First-principles data

Y3NiIn2Ga3 (P31m, #157), Cd(Ga), 1 of 9 replaced; PBEsol; substitution energy: 0.41 eV
Ni3Al2 (Fdd2, #43), Pd(Ni) (site 1 of 2), 1 of 18 replaced; PBEsol; substitution energy: -0.25 eV
wolframite-type ScNbO4 (P2/c, #13), Ce(Sc), 1 of 4 replaced; MACE-MPA-0 (machine-learned potential); substitution energy: 0.25 eV
chalcopyrite CuGaTe2 (I-42d), Cr substituting for Ga, 1 in 10; r2SCAN; substitution energy: 0.90 eV
MgZnO2 (P2/m, #10), N(O) (next to 4 Mg and 2 Zn), 1 of 16 replaced; r2SCAN+D3(BJ); substitution energy: 5.48 eV
Ca2Au9Sn (C2/m, #12), Pd(Au) (6-fold site), 1 of 27 replaced; optB88-vdW (remark: doubtful: it includes the strain energy of another functional's geometry); substitution energy: -0.40 eV
TlSe-type InGaTe2, Se(Ga), 1 of 8 replaced; PBEsol; substitution energy: 1.76 eV
ScZr2P (Cmcm, #63), Se(P), 1 of 6 replaced; HSE06; substitution energy: 0.39 eV
SrPdSb (P63/mmc, #194), Au(Pd), 1 of 12 replaced; PET-MAD-S 1.6 (machine-learned potential); substitution energy: 0.00 eV
1T-HfTe2 (P-3m1, #164), Ni(Hf), 1 of 9 replaced; r2SCAN+rVV10; substitution energy: 3.44 eV
HfTi3O8 (Immm, #71), N(O) (site 2 of 3), 1 of 32 replaced; SevenNet-0 (machine-learned potential); substitution energy: 4.42 eV
Mg6ZnAl (P-6m2), Hg substituting for Al, 1 in 6; PET-OMat-S (machine-learned potential); substitution energy: -0.63 eV